AsCuIn2Se2 (No. 119)
functional: HSE06
mean atomic volume: 26.0 Å3/atom